Computed values

Formula & Symmetry & Case & Method & Remark & Result \\
\hline
Li$_{8}$Cu$_{16}$GaSi$_{7}$ & Fm$\bar{3}$m, no. 225 & - & r2SCAN & - & contrast of the reflectance between polarisations at 633 nm 0 points; redness a* less yellowness b* 54 \\
BaSrZr$_{2}$SeS$_{5}$ & Pmc2$_{1}$, no. 26 & gap: own, wavelength: 1550, thickness: 500 & r²SCAN with independent particles and r²SCANh's gap, at long wavelengths & - & long-wave refractive index by independent particles 2.79; long-wave birefringence by independent particles 0.095 \\
GaAlN$_{2}$ & P3m1, no. 156 & - & r²SCAN+rVV10 & - & volume 10.8 Å³/atom \\
Tb$_{4}$CoFeAlCrO$_{12}$ & P$\bar{1}$, no. 2 & (1$\bar{1}$2) surface plane & r²SCAN+rVV10 & - & surface energy 1.80 J/m2 \\
Mg$_{3}$PbO & Pm$\bar{3}$m, no. 221 & (111) surface plane & r²SCAN+rVV10 & - & work function 4.06 eV \\
Hf$_{3}$B$_{4}$Se & P$\bar{6}$m2, no. 187 & - & r2SCAN & - & bulk modulus 214 GPa \\
Ba$_{3}$MgTe$_{2}$S$_{3}$ & P6$_{3}$/m, no. 176 & temperature: 600, bands: hse06, carriers: electrons, doping: 19 & perturbation theory (r²SCAN) & - & electronic permittivity, as AMSET was given it 6.9 \\
Y$_{2}$BC$_{2}$ & I4/mmm, no. 139 & - & r2SCAN & - & phonon-limited resistivity at 300 K 29.4 μΩ cm \\
BiHfTi$_{2}$O$_{8}$ & P$\bar{4}$2m, no. 111 & gap: G0W0 & derived from HSE06, and from the Bethe-Salpeter equation (on r²SCAN's bands, from G0W0's gap), with any spin-orbit correction & - & photon energy of the first bright exciton, with its try's spin-orbit shift 1.16 eV \\
LaGa(BO$_{3}$)$_{2}$ & R$\bar{3}$, no. 148 & temperature: 300 & Boltzmann equation in PET-MAD, on a structure that the potential relaxed and DFT didn't & - & share of the lattice thermal conductivity that is tunnelling between modes at 300 K by the Boltzmann equation in a learned potential 24.24 %; share of the heat-carrying phonons' scattering that is by four-phonon collisions at 300 K by the Boltzmann equation in a learned potential 10.2 %; free path beyond which half of the heat is carried at 300 K by the Boltzmann equation in a learned potential 2.8 nm; lattice thermal conductivity along a at 300 K by the Boltzmann equation in a learned potential 2.22 W/(m K); lattice thermal conductivity along b at 300 K by the Boltzmann equation in a learned potential 2.22 W/(m K); lattice thermal conductivity along c at 300 K by the Boltzmann equation in a learned potential 1.54 W/(m K) \\
SrSe3 & P-421m & temperature: 300 & r²SCAN+rVV10 & - & lattice thermal conductivity along c at 300 K by the Boltzmann equation in r2SCAN 1.16 W/(m K) \\
Sr$_{2}$CaLaIr & P4/mmm, no. 123 & - & r²SCAN, for the best-conducting or the mean polarisation & above a zero of ε1 at 1.70 eV that is too damped to count & energy of the lowest plasmon for the best-conducting or the mean polarisation 9.55 eV \\
ZnBe$_{7}$O$_{8}$ & P$\bar{4}$m2, no. 115 & temperature: 300 & HSE06 & - & lattice thermal conductivity in its best direction at 300 K by the Boltzmann equation in HSE06 118.75 W/(m K); mean lattice thermal conductivity with one isotope of each element at 300 K by the Boltzmann equation in HSE06 90.05 W/(m K); share of the heat-carrying phonons' scattering that is by four-phonon collisions at 300 K by the Boltzmann equation in HSE06 3.8 %; free path beyond which half of the heat is carried at 300 K by the Boltzmann equation in HSE06 53.8 nm; lattice thermal conductivity along a at 300 K by the Boltzmann equation in HSE06 118.75 W/(m K); lattice thermal conductivity along b at 300 K by the Boltzmann equation in HSE06 118.75 W/(m K) \\
LuPd$_{2}$Ag$_{2}$ & Cmmm, no. 65 & - & PBEsol & - & bulk modulus 133 GPa \\
CsCl-type TaW & - & - & r²SCAN, from the Fermi surface & - & mean plasma frequency 8.06 eV \\
chalcopyrite lithium indium telluride & - & - & HSE06 & - & net moment 0.00 μB/atom \\